First-principles data

the gas-phase reaction Ru(C2H5)Cp(CO)2 + Si(NH2)(OSiH3)3 → Ru(NHSi(OSiH3)3)Cp(CO)2 + C2H6 (second reactant: a molecular model of an amino group on oxide; surface modeled: silicon oxynitride) was studied in ωB97X-D3(BJ), where its relative entropy ΔS of the singlet TS in step 2 of 3 at 298 K and 1 bar (separated reactants as zero) equals -202.1 J/(mol K) and its ΔZPVE (TS minus isolated reactants, singlet PES, step 2 of 3) equals 4.1 kJ mol⁻¹. Within RPBE//rev-vdW-DF2, CH3CHCH adsorbed on the Al/Ru-terminated RuAl(110) surface (remark: the same calculation in rev-vdW-DF2 missed its lab check; some starts fell apart, so it may be short-lived) is found to have a reaction energy of formation from gaseous CH4 and gaseous H2 of 2.91 eV. Within r²SCAN molecular dynamics, one impact of a neutral 15 eV Ar atom on F-passivated 2×1 Si(100) surface with each dimer atom capped by a single F (normal incidence, aimed 0.1 Å from the middle of the widest gap between the top atoms, path passing 1.89 Å from Si 1.2 Å below the top and 0.15 Å from Si 2.5 Å below the top, slab at 0 K) (remark: one trajectory, not a mean) is found to have a max. Ar depth relative to the highest host atom (positive below, negative above) of 1.17 Å, a r_min(projectile–F) over the trajectory of 2.72 Å, a r_min(projectile–Si) over the trajectory of 1.86 Å, an energy of the most energetic Si recoil in the target of 2.88 eV and an energy of the most energetic F recoil in the target of 0.32 eV. Within HSE06 on r²SCAN geometries, an extra Mn atom in hydrogenated amorphous silicon carbonitride (SiCN:H) with 39% H (charge +2, Fermi level at mid-gap, mean over cells' lowest sites) (remark: not checked against measurements; the glass is a bond-switching model; the glass settled further in some cells) is found to have a solution energy referenced to the isolated Mn atom of -0.24 eV. Ge on Al's site next to Sc on Al's site in wurtzite AlN (P63mc) (in its lowest form at each charge) was studied in HSE06 (remark: not checked against measurements), where its formation energy relative to the unstrained crystal at -1.5% hydrostatic volume strain, charge +1, Fermi energy at the valence band edge equals 152 meV, its formation energy relative to the unstrained crystal at +1.5% hydrostatic volume strain, charge +1, Fermi energy at the valence band edge equals -146 meV, its strain-induced shift in formation energy under -2% in-plane biaxial strain on (001), q = +1, EF = E_VBM equals 190 meV, its strain-induced shift in formation energy under +2% in-plane biaxial strain on (001), q = +1, EF = E_VBM equals -188 meV, its formation enthalpy change of the defect in charge state +1 with uniaxial loading along [100] to -1% strain, preferred orientation, Fermi energy at the valence-band edge equals 23 meV and its formation enthalpy change of the defect in charge state +1 with uniaxial loading along [100] to +1% strain, preferred orientation, Fermi energy at the valence-band edge equals -41 meV. A Ga atom (bonded to 4 O; 3.73 Å from the defect) at interstitial H (charge -1; as a hydroxyl; nearest metals Zn at 2.5 Å, Ga at 2.5 Å, Ga at 2.5 Å, Ga at 2.6 Å and Ga at 2.8 Å) in amorphous Ga-Zn-O with Ga:Zn = 5:1 was studied in LAK on r²SCAN geometries (remark: such values missed their lab check; a learned potential made the glass; metals trap two of the electrons; includes a lasting rearrangement of the glass), where its ⁷¹Ga C_Q equals -20.9 MHz. Within HSE06, a threefold-coordinated Sb bonded to two N and one O, in place of a Si dangling bond, near the Si4O5N2/Si(001) interface (4.1 Å deep in a-Si4O5N2, measured from interface 1) (remark: one site in one model) is found to have a net spin polarization N↑ − N↓ in charge state 0 of 0.00 μB, a nearest-neighbor distance of the Sb atom, to O, charge state 0 of 1.978 Å and an intrinsic atomic orbital (IAO) partial charge of Sb in charge state 0 of 1.37 e. Within binary-encounter-Bethe (BEB) theory on G0W0 levels//ωB97X-D3(BJ), gaseous NbF4(NEtMe) (name: (ethylmethylamido)tetrafluoroniobium) (remark: not checked against measurements) is found to have an electron-impact total ionization cross section (TICS) at 100 eV of 18.9 Å², an electron-impact total ionization cross section (TICS) at 200 eV of 16.3 Å², an electron-impact total ionization cross section (TICS) at 500 eV of 10.2 Å² and an electron-impact total ionization cross section (TICS) at 1000 eV of 6.38 Å². Within HISS, Fe on Hf's site in HfZrO4 (Pc) (net spin 4 μB at charge +2 and 5 μB at charge +1, in a metastable form at charge +1) (remark: the same atoms are lower as another defect; a lower electronic state was found; such values missed their lab check) is found to have a 0 K emission peak width (FWHM) for capture of a CBM electron by the +2 charge state of 0.61 eV. Within LAK on r²SCAN geometries, an O atom (bonded to 3 In and 1 Ga; 2.76 Å from the defect) at an O vacancy holding one H (charge -1; as H on metal; the missing O was bonded to 3 In and 1 Ga; nearest metals Ga at 1.7 Å, In at 2.0 Å, In at 2.4 Å, In at 2.7 Å and In at 2.9 Å) in amorphous In-Ga-O with In:Ga = 1:1 (remark: such values missed their lab check; a learned potential made the glass; the structure isn't a minimum in HSE06; it may ionize in a larger cell; metals trap two of the electrons, and in HSE06 such forms are almost never as stable as charge +1) is found to have a ¹⁷O quadrupole coupling constant (C_Q) of 2.79 MHz. An ordered monolayer of the thiol C12H10S (R-SH → RS* + H*, R = biphenyl-4-yl, H* on a surface anion) on pristine GaN(10-10) (coverage 3.04 molecules nm⁻², 1 per surface cell) was studied in rev-vdW-DF2 (remark: this kind of calculation missed its lab check), where its height of the monolayer's topmost atom above that of the uncoated surface, excluding hydrogen atoms equals 7.6 Å. Within ωB97X-D3(BJ), the gas-phase reaction Hf(CH3)2Cp2 + SiCl(OSiH3)3 → Hf(CH3)2CpCl + Si(OSiH3)3(cyclo[CHCHCHCHCH]) (second reactant: a molecular model of a chloride; surface modeled: silica) is found to have a change in entropy from reactants to products at 298 K and 1 bar of 21.8 J/(mol K) and a zero-point energy correction to the reaction enthalpy of -6.2 kJ mol⁻¹.